r2SCAN+SOC gives Pd substituting for Rh (site 1 of 3) in Sr2Rh4AgSb3 in P-4m2 (1 in 16) (remark: doubtful: it includes the strain energy of another functional's geometry) a substitution energy of 0.09 eV. rev-vdW-DF2 predicts that monoclinic Fe<sub>3</sub>Pt<sub>6</sub>MnNi<sub>2</sub> in C2/m (remark: not the ground state; doubtful: it includes the strain energy of another functional's geometry) has a heat of formation of -0.18 eV/atom. DFT (r2SCAN) predicts that the (0001) surface of hexagonal TaSn<sub>2</sub> in P6<sub>2</sub>22 (7.4 Å film) has a specific surface energy of 1.35 J/m². rMS-RPBEl gives the (100) surface of Al5NP3As in Imm2 (3.8 Å film) a CBM depth below vacuum of 3.75 eV. DFT (r2SCAN) gives the neutral V<sub>Te</sub> defect in rhombohedral Mg<sub>2</sub>CdTeO<sub>6</sub> in R3 (40-atom cell) a total magnetic moment per cell of 6 μ_B and a largest local spin magnetic moment μ<sub>spin</sub> of 0.833 μ_B. DFT-LDA gives the Se<sub>P</sub> defect (site 4 of 6) in triclinic In<sub>6</sub>AlP<sub>6</sub>As in P1 (1 in 12) (remark: doubtful: it includes the strain energy of another functional's geometry) a substitution energy of 0.24 eV. vdW-DF2 predicts that As substituting for O (next to 1 Cu) in Ca2CuO3 in Immm (1 in 15) has a DOS near E<sub>F</sub> (about ±0.4 eV) of 0.257 states/eV per atom. mBEEF gives the Ti<sub>V</sub> defect (site 3 of 3) in trigonal HfV<sub>3</sub>In<sub>2</sub>C<sub>2</sub> in P3m1 (1 in 12) (remark: doubtful: it includes the strain energy of another functional's geometry) a substitution energy of -0.84 eV. hybrid DFT (HSE06) predicts that AlVO4 in Fd-3m has a D<sub>calc</sub> of 3.619 g/cm3, a mean NN distance of 1.717 angstrom, an a-axis length of 8.046 angstrom and a mean bond length at the Al site for 8-fold coordination of 2.561 angstrom. rev-vdW-DF2 gives trigonal Lu<sub>2</sub>SnCl<sub>2</sub> in P-3m1 an average volume per atom of 26.5 Å^3/atom. DFT (PBEsol) predicts that NiCr2S4 in C2/m has a magnetic moment of 0.61 μB per atom. DFT-LDA gives SnGeSi2O8 in Pm (remark: doubtful: it includes the strain energy of another functional's geometry) a heat of formation of -2.48 eV/atom. WC predicts that the Si<sub>Sb</sub> defect (next to 4 Sb and 6 Zr) in tetragonal Zr<sub>3</sub>Sb<sub>4</sub> in I4/mmm (25% Si) has a DOS near E<sub>F</sub> (about ±0.4 eV) of 0.551 states/eV per atom. DFT (r2SCAN) gives the (1 0 0) surface of tetragonal VNi<sub>2</sub>Ga in I4/mmm (7.8 Å film) (remark: doubtful: it includes the strain energy of another functional's geometry) a specific surface energy of 2.09 J/m². r2SCAN+rVV10 predicts that the (1 0 0) surface of tetragonal MnNiCu<sub>2</sub> in I-4m2 (3.6 Å film) (remark: doubtful: it includes the strain energy of another functional's geometry) has a specific surface energy of 2.11 J/m². TASK predicts that a thin (001)-oriented layer of CoNi<sub>2</sub> (about 12 Å thick ({111} on the underlying cubic axes), with Pt for the outermost Ni) has a magnetic moment of 1.01 μB per atom.